DFT results

compound & symmetry & case & method & result \\
\hline
monoclinic Sr$_{2}$Ca$_{3}$LaTe$_{6}$ & C2/m & barium-on-strontium substitution, site fraction 1/6 & PET-OMat-S (machine-learned potential) & substitution energy 0.1 eV \\
monoclinic V$_{8}$Mo$_{3}$ & C2/m & - & PET-MAD-S 1.6 (machine-learned potential) & volume 14 Å³ per atom \\